{"formula": "monoclinic Zn₂OS", "sg": "P2₁, monoclinic", "xc": "r²SCAN+rVV10", "formation energy [eV/atom]": -1.28}
{"formula": "YAuF6", "sg": "P4/mmm", "xc": "DFT (r2SCAN)", "formation energy [eV/atom]": -2.73}
{"formula": "monoclinic NbF", "sg": "C2/m, monoclinic", "xc": "r²SCAN+rVV10", "formation energy [eV/atom]": -2.03}
{"formula": "MgB", "sg": "Cmcm", "xc": "DFT (r2SCAN)", "formation energy [eV/atom]": 0.00}
{"formula": "orthorhombic Ag₅HgIn₂", "sg": "Amm2, orthorhombic", "xc": "r²SCAN+rVV10", "formation energy [eV/atom]": -0.04}
{"formula": "trigonal BaMg₂Sb₂", "sg": "P3̄m1, trigonal", "xc": "SCAN", "formation energy [eV/atom]": -0.88}
{"formula": "orthorhombic Sr₃Al₅P", "sg": "Pmmn, orthorhombic", "xc": "DFT (r2SCAN)", "formation energy [eV/atom]": -0.52}
{"formula": "orthorhombic BaSnRuO₅", "sg": "Pbam, orthorhombic", "xc": "DFT (r2SCAN)", "formation energy [eV/atom]": -1.90}
{"formula": "tetragonal Fe₃RuAl₈", "sg": "P4₂/mnm, tetragonal", "xc": "DFT (r2SCAN)", "formation energy [eV/atom]": -0.37}
{"formula": "hexagonal HfS₂", "sg": "P6₃/mmc, hexagonal", "xc": "r²SCAN+rVV10", "formation energy [eV/atom]": -1.56}
{"formula": "rhombohedral Er(OH)Se", "sg": "R3̄m, rhombohedral", "xc": "r²SCAN+rVV10", "formation energy [eV/atom]": -2.20}
{"formula": "triclinic Cu₂ZrO₄", "sg": "P1̄, triclinic", "xc": "DFT (r2SCAN)", "formation energy [eV/atom]": -2.01}